First-principles data

clean (10-10) face of GaN, reaction SiH2Cl2(g) → SiH2Cl* + Cl* (dissociative adsorption; SiH2Cl goes to the Ga atom and Cl to the N atom) at two top atoms that face each other across a trough (bare Ga and bare N), 1.32 nm² cell by r2SCAN+rVV10 → length of the newly formed Si-Ga bond in the product 2.43 Å, length of the newly formed Cl-N bond in the product 1.80 Å